DFT results

Formula, Space group, Case, Theory, Result
H4MnAs3NS6, "R3, No. 146", "substitutional phosphorus impurity at the nitrogen site, 1 in 4", PBEsol+DMFT, largest local d moment surviving at long times in the paramagnet 4.798 μ_B; maximum equal-time d-shell moment 4.819 μ_B
Co3CuAl2, P3m1, "(11-20) surface, 3.9 Å film", PBEsol+DMFT, largest local d moment surviving at long times in the paramagnet 1.070 μ_B; maximum equal-time d-shell moment 1.653 μ_B; QP mass enhancement 2.810
Pt5Se9Te, "P1, No. 1", "substitutional niobium impurity at the platinum site (site 5 of 5), 1 in 10", PBEsol+DMFT, largest local d moment surviving at long times in the paramagnet 0.136 μ_B; maximum equal-time d-shell moment 1.709 μ_B
Fe4PtNi(110) slab, "Pmmm, No. 47", 6.2 Å film, PBEsol+DMFT, largest local d moment surviving at long times in the paramagnet 2.610 μ_B; maximum equal-time d-shell moment 2.818 μ_B
NiV2Se6, "C2/m, No. 12", -, PBEsol+DMFT, largest local d moment surviving at long times in the paramagnet 0.112 μ_B; maximum equal-time d-shell moment 1.810 μ_B; QP mass enhancement 1.199
Ti3Sb, I4/mmm, -, PBEsol+DMFT, largest local d moment surviving at long times in the paramagnet 0.558 μ_B; maximum equal-time d-shell moment 1.737 μ_B
Y2RuFe3, "P63/mmc, No. 194", "substitutional zirconium impurity at the yttrium site, 25% Zr", PBEsol+DMFT, largest local d moment surviving at long times in the paramagnet 1.179 μ_B; maximum equal-time d-shell moment 2.117 μ_B
Ir2NiO6, "P42/mnm, No. 136", -, PBEsol+DMFT, largest local d moment surviving at long times in the paramagnet 1.102 μ_B; maximum equal-time d-shell moment 1.534 μ_B; QP mass enhancement 2.130